First-principles data

r2SCAN+rVV10 gives KPbCuCl$_{4}$ [P2$_{1}$/m] a potassium 3p occupation number per atom of 6.0, a mean energy of the filled potassium 3p states measured from the valence band edge of -13.22 eV, a lead 6s occupation number per atom of 2.0, a mean energy of the filled lead 6s states measured from the valence band edge of -7.41 eV, a lead 6p occupation number per atom of 1.3 and a copper 3d occupation number per atom of 9.8.
r2SCAN+rVV10 predicts that Ba$_{7}$Bi$_{4}$O [C2/m] has an oxygen 2p occupation number per atom of 5.3 and a mean energy of the filled oxygen 2p states measured from the valence band edge of -2.34 eV.
r²SCAN gives Mg$_{4}$GaSi$_{3}$ [Pmm2] a gallium 4s occupation number per atom of 1.4, a band center ε_4s − E$_{F}$ of occupied Ga states of -7.00 eV, a gallium 4p occupation number per atom of 3.1, a band center ε_4p − E$_{F}$ of occupied Ga states of -3.50 eV, a silicon 3p occupation number per atom of 3.7 and a band center ε_3p − E$_{F}$ of occupied Si states of -3.72 eV.
r²SCAN predicts that La$_{2}$CoCu [P2$_{1}$/m] has a copper 3d occupation number per atom of 9.7 and a band center ε_3d − E$_{F}$ of occupied Cu states of -3.29 eV.
r2SCAN+rVV10 gives Na$_{2}$CeGeTe$_{4}$ [P2/m] a cerium 5d occupation number per atom of 2.2, a cerium 4f occupation number per atom of 1.1, a mean energy of the filled cerium 4f states measured from the valence band edge of -0.84 eV, a germanium 4s occupation number per atom of 1.9, a mean energy of the filled germanium 4s states measured from the valence band edge of -6.67 eV and a germanium 4p occupation number per atom of 2.0.
r²SCAN predicts that PdZn$_{11}$In [C2/m] has an indium 5p occupation number per atom of 2.9 and a band center ε_5p − E$_{F}$ of occupied In states of -3.63 eV.
r²SCAN gives Sc$_{4}$GaTeSe$_{2}$ [P2/m] a scandium 3d occupation number per atom of 1.9, a band center ε_3d − E$_{F}$ of occupied Sc states of -2.63 eV, a gallium 4s occupation number per atom of 1.3, a band center ε_4s − E$_{F}$ of occupied Ga states of -6.24 eV, a gallium 4p occupation number per atom of 2.7 and a band center ε_4p − E$_{F}$ of occupied Ga states of -1.49 eV.
r²SCAN predicts that Pb$_{3}$TiO$_{6}$ [Cmc2$_{1}$] has an oxygen 2p occupation number per atom of 4.9 and a mean energy of the filled oxygen 2p states measured from the valence band edge of -2.38 eV.